PBEsol+DMFT predicts that Hf8NiGe3 [P422, #89] has a largest persistent d-electron local moment in the paramagnet of 0.077 μB, a largest instantaneous d-electron local moment of 1.056 μB and a quasiparticle mass renormalisation of 1.029.
HSE06 gives the point defect Sc_Ta (site 2 of 3) in TiTa5Al2C4 [P-3m1, #164] (1 in 20) a substitution energy of 0.0 eV.
TM gives the point defect Ru_Ir in LiSr3IrO6 [R-3c, #167] (1 in 4) an average DOS within approximately ±0.4 eV of the Fermi level of 0.286 states/eV per atom, a degree of spin polarisation around E_F of -68.18 %, a net μ_spin per cell of 9 μB and a largest on-site spin moment of 1.885 μB.
PET-OMat-S (machine-learned potential) predicts that BaNiSn [P213, #198] has a longitudinal wave speed c_L in a polycrystal of 3.165 km s⁻¹, a polycrystalline shear wave velocity of 1.472 km s⁻¹ and a Debye temperature from elastic constants of 161.4 K.
SCAN+rVV10 gives the ScAl2Si2(10-11) surface [P-3m1, #164] (9.3 Å film) (remark: doubtful: it includes the strain energy of another functional's geometry) a surface energy σ of 1.0 J m-2.
r2SCAN+SOC gives the Y2PdGa(110) surface [P4/mmm, #123] (9.9 Å film) a theoretical band gap of 0.0 eV.
r²SCAN gives the Cd3ZnS3Te(11-20) surface [P3m1, #156] (8.3 Å film) an electron affinity χ of 3.9 eV.
optB86b-vdW gives Sc2PdPt8Bi [I4/mmm, #139] (far pair) an average DOS within approximately ±0.4 eV of the Fermi level of 0.527 states/eV per atom.
SevenNet-0 (machine-learned potential) predicts that Zr4CoNi3Ge4 [I-42m, #121] has a compression modulus of 147 GPa.
r²SCAN gives the YNbSi(100) surface [P4/nmm, #129] (5.9 Å film) an average nearest-neighbor distance of 2.759 Å, a slab thickness d between the centres of the outermost atoms of 4.021 Å and a min. internuclear distance of 2.657 Å.
PBEsol predicts that the FeBi2SnO6(010) surface [P21/c, #14] (9.0 Å film) has a valence band maximum below the vacuum level of 4.3 eV.
SCAN predicts that a neutral Si interstitial in Mg4SnSiO8 [C2/m] (28-atom cell, from the pure elements) (remark: doubtful: it includes the strain energy of another functional's geometry) has an E_f of 4.6 eV.
r2SCAN-L gives the YRh2Zn2(100) surface [P4/mbm, #127] (14.4 Å film) (remark: doubtful: it includes the strain energy of another functional's geometry) a surface energy σ of 1.7 J m-2.
PBEsol gives AuCu [Pm-3m, #221] an average DOS within approximately ±0.4 eV of the Fermi level of 0.279 states/eV per atom.
PBEsol predicts that the Ru3ZnSi2(110) surface [P4/mmm, #123] (8.2 Å film) has a work function of 4.9 eV.
HSE06 predicts that the Ta5Mo3(010) surface [C2/m, #12] (4.8 Å film) has an average DOS within approximately ±0.2 eV of the Fermi level of 0.468 states/eV per atom.
AM05 gives the Co4PdNi(110) surface [Amm2, #38] (4.3 Å film) an average DOS within approximately ±0.2 eV of the Fermi level of 1.257 states/eV per atom, a degree of spin polarisation around E_F of -76.95 % and a largest on-site spin moment of 1.905 μB.
PBEsol gives the point defect Ga_Cu⁰ in Y2Pd4CuGa3 [P-4m2, #115] (40-atom cell, from the pure elements) an E_f of -0.8 eV.
r²SCAN predicts that the point defect Ni_Al⁰ (8-fold site) in Ru2NiCuAl2 [P4mm, #99] (24-atom cell, from the pure elements) has an E_f of 1.8 eV.
HSE06+D3 predicts that Ta2NbVS10 [Pm, #6] has a Nb–neighbour distance averaged over the 5 closest atoms of 2.379 Å and a Ta–neighbour distance averaged over the 5 closest atoms of 2.372 Å.
PBEsol predicts that YWO4 [C2/c, #15] has an average volume per atom of 12 Å³ per atom.
SOGGA predicts that the VHfTaC3(110) surface [I4mm, #107] (8.8 Å film) has a work function of 3.6 eV.
v2-sregTM predicts that Zr3VS8 [R-3m, #166] has a net magnetization of 0.1 μB/atom.
TPSS gives Si substituting for Sb (site 2 of 3) in Ga6P2AsSb3 [P3m1] (1 in 9) (remark: doubtful: it includes the strain energy of another functional's geometry) a substitution energy of 0.3 eV.
rev-vdW-DF2 predicts that the (010) surface of Sr2Ag2In [C2/c] (12.2 Å film) (remark: doubtful: it includes the strain energy of another functional's geometry) has a surface energy σ of 0.8 J m-2.
r²SCAN predicts that the point defect P_i⁰ in In2Ga3P4As [Imm2, #44] (30-atom cell) has a greatest distance moved by any host atom of 1.121 Å.
PBEsol predicts that the Ru2Co5(10-11) surface [R-3m, #166] (11.0 Å film) has an average DOS within approximately ±0.2 eV of the Fermi level of 1.272 states/eV per atom, a degree of spin polarisation around E_F of -43.33 % and a largest on-site spin moment of 1.866 μB.
r²SCAN gives the YNbN2(100) surface [Pnma, #62] (14.0 Å film) an average nearest-neighbor distance of 2.100 Å, a slab thickness d between the centres of the outermost atoms of 12.92 Å and a min. internuclear distance of 1.805 Å.
r2SCAN+rVV10 gives the point defect Sb_Sn (next to 3 S and 3 Se) in NbSn4S8Se2 [P-3m1, #164] (1 in 16) an average DOS within approximately ±0.4 eV of the Fermi level of 0.211 states/eV per atom.
PBEsol+DMFT predicts that VF3 [Pm-3m] has a largest persistent d-electron local moment in the paramagnet of 1.958 μB and a largest instantaneous d-electron local moment of 2.078 μB.
PBEsol gives the L12 titanium trialuminide(111) surface (9.1 Å film) an average DOS within approximately ±0.2 eV of the Fermi level of 0.422 states/eV per atom.
PBEsol gives a neutral Zn-on-Sc antisite in Sc2RhZn [Fm-3m] (32-atom cell) an average DOS within approximately ±0.4 eV of the Fermi level of 0.624 states/eV per atom.